compound; case; theory; remark; core-level Zn 2p binding-energy shift (relative to its element's mean in the defect-free film) [eV]
InGaZnO₄ (amorphous); "Zn atom (with a share of the trapped electrons; neighbours O at 1.89 and 2.01 Å; nearest metal Ga at 2.48 Å; 1.63 Å from the defect) at an O vacancy (charge 0; the missing O was bonded to 1 Ga and 2 Zn; nearest metals Zn at 1.6 Å, Ga at 1.7 Å, Zn at 1.8 Å, Zn at 2.7 Å and Zn at 3.3 Å)"; r²SCAN ΔSCF; "not checked against measurements; a learned potential made the glass"; 0.66